First-principles data

monoclinic Bi6ZnO7(PO4)2 (C2), V_Bi, 4c lattice site at (0.07, 1.01, 0.92) in reduced coordinates by r²SCAN with HSE06 band edges (remark: further charges may be stable) => ZPL of the conduction-band-to-defect transition (initial charge state +1) 2.53 eV, Franck-Condon shift d_FC for capture of an electron by a center of charge +1 1.71 eV, ⟨ħω⟩ (e⁻ capture, initial q = +1) 74 meV, classical energy barrier to non-radiative electron capture by the defect in charge state +1 0.10 eV